DFT results

We ran DFT (r2SCAN) on VCr5Mn6 (space group Cmmm) and found that its mean Bader charge (V) is 0.55 e, its mean Bader charge (Cr) is 0.14 e and its mean Bader charge (Mn) is -0.21 e.